DFT results

Compound & Space group & Case & Method & d$_{NN}$(Ge–Al) at q = +1 [Å] & Ge displacement from the ideal lattice site, charge state +1 [Å] & d$_{NN}$(Ge–Al) at q = 0 [Å] & Ge displacement from the ideal lattice site, charge state 0 [Å] & d$_{NN}$(Ge–Al) at q = -1 [Å] & Ge displacement from the ideal lattice site, charge state -1 [Å] \\
\hline
ordered In$_{0.5}$Al$_{0.5}$P & P$\bar{4}$m2, tetragonal & point defect Ge$_\text{P}$ & hybrid DFT (HSE06) & 2.47 & 0.25 & 2.45 & 0.14 & 2.42 & 0.04 \\